{"compound": "ordered MnSe0.5Te0.5", "space_group": "C222, no. 21", "system": "uniaxially strained by +2% along [001]", "method": "MACE-MPA-0+D3(BJ) (machine-learned potential)", "remark": "doubtful", "energy relative to the unstrained cell [meV/atom]": 0.988, "uniaxial stress, positive in tension [GPa]": 0.569}